DFT results

Q: What does r²SCAN+rVV10 give for Fm-3m Pt(110) on P42/nmc Nb4O5(100)?
A: The ideal work of separation is 5.22 J m⁻², the shortest interatomic distance across the interface is 2.53 Å and the contact potential is 1.25 eV.

Q: What does r²SCAN+rVV10 give for the NdGa$_{2}$ (10$\bar{1}$1)/Cu (110) interface, lattice match 4?
A: The ideal work of separation is 2.46 J m⁻², the shortest interatomic distance across the interface is 2.33 Å and the contact potential is -0.596 eV.

Q: What does r²SCAN+rVV10 with HSE06 band edges give for the Td-MoTe$_{2}$–1L-MoSSe (Se side down) interface (remark: this method failed a lab check: a barrier's change between two contacts, against spectra)?
A: The electron Schottky barrier is 1.06 eV and the hole Schottky barrier is 0.883 eV.

Q: What does r²SCAN+rVV10 with HSE06 band edges give for GaF$_{3}$ (0001) deposited on hexagonal MoTe$_{2}$ (0001)?
A: The valence-band edge of GaF$_{3}$ above that of MoTe$_{2}$ is -7.48 eV and the conduction-band edge of GaF$_{3}$ above that of MoTe$_{2}$ is -0.926 eV.